Simulation summary

According to PBEsol, ordered Al0.5Ga1.5Se2Te (space group #8) has an enthalpy of formation of -0.5 eV/atom. According to vdW-DF, CuTa (space group #187) has an enthalpy of formation of 0.2 eV/atom. According to r2SCAN, Na6OSe2 (space group #164) has an enthalpy of formation of -1.2 eV/atom. According to r2SCAN+SOC, Ag2AlZn2 (space group #139) has an enthalpy of formation of 0.0 eV/atom. At the HSE06 level, GaN5Y4 (space group #12) shows an enthalpy of formation of -1.4 eV/atom. At the r2SCAN level, O7Sb2Te2 (space group #12) shows an enthalpy of formation of -1.1 eV/atom. At the r2SCAN+D3(BJ)-ATM level, CuPdRhSc (space group #47) shows an enthalpy of formation of -0.7 eV/atom. At the PET-OMat-S (machine-learned potential) level, As5BIn4 (space group #160) shows an enthalpy of formation of 0.0 eV/atom. At the vdW-DF3-opt2 level, GeSi7TaW3 (space group #99) shows an enthalpy of formation of -0.3 eV/atom. At the TM level, CoNiCu4 (space group P4/mmm) (remark: doubtful: it includes the strain energy of another functional's geometry) shows an enthalpy of formation of 0.1 eV/atom. According to HSE06, ordered Hg0.5Cd0.25Zn0.25O (space group #121) has an enthalpy of formation of -0.7 eV/atom. At the HSE06 level, N3NbSiZr (space group #156) shows an enthalpy of formation of -0.9 eV/atom. According to vdW-DF3-opt2, SnBi3 (space group Pmm2) has an enthalpy of formation of 0.0 eV/atom. At the HSE06 level, Al2Mo (space group #10) (remark: doubtful: it includes the strain energy of another functional's geometry) shows an enthalpy of formation of -0.1 eV/atom. At the r2SCAN level, CaCuLa (space group #63) shows an enthalpy of formation of -0.1 eV/atom. According to PET-MAD-S 1.6 (machine-learned potential), Hf2S6Zr (space group #8) has an enthalpy of formation of -1.8 eV/atom. At the PET-OMat-S (machine-learned potential) level, Y2Ni2In (space group Immm) shows an enthalpy of formation of -0.5 eV/atom. At the PET-OMat-S+D3(BJ) (machine-learned potential) level, InGa7Sb8 (space group R3m) shows an enthalpy of formation of -0.1 eV/atom. According to r2SCAN, CsAgC2 (space group P4/mmm) has an enthalpy of formation of 0.3 eV/atom. At the r2SCAN level, antiperovskite Ba3OSn (space group #221) shows an enthalpy of formation of -1.6 eV/atom. According to HSE06, Nb4Ru (space group Fmmm) has an enthalpy of formation of -0.1 eV/atom. According to rVV10, As2F2O6Sn (space group #164) has an enthalpy of formation of -1.5 eV/atom. At the PBEsol level, CuMo (space group #194) shows an enthalpy of formation of 1.0 eV/atom. According to BEEF-vdW, Al5Mo3 (space group #65) (remark: doubtful: it includes the strain energy of another functional's geometry) has an enthalpy of formation of -0.2 eV/atom. At the PET-OMat-S (machine-learned potential) level, N2NbTi3 (space group #44) shows an enthalpy of formation of -1.2 eV/atom. At the SCAN level, CGe3NbSi3 (space group #25) shows an enthalpy of formation of 0.3 eV/atom. According to r2SCAN-L, ordered Mg0.5Zn0.5S0.25Te0.75 (space group #25) has an enthalpy of formation of -0.9 eV/atom. At the WC level, O2SSeSnSr2 (space group #8) (remark: doubtful: it includes the strain energy of another functional's geometry) shows an enthalpy of formation of -2.0 eV/atom. According to r2SCAN-L, CNNbZr2 (space group #5) (remark: doubtful: it includes the strain energy of another functional's geometry) has an enthalpy of formation of -1.1 eV/atom. At the BEEF-vdW level, AuNb (space group #123) shows an enthalpy of formation of 0.0 eV/atom. According to PBEsol, GaPdRuZn (space group #216) has an enthalpy of formation of -0.4 eV/atom. At the r2SCAN level, ScInNb2S8 (space group P2) shows an enthalpy of formation of -1.1 eV/atom.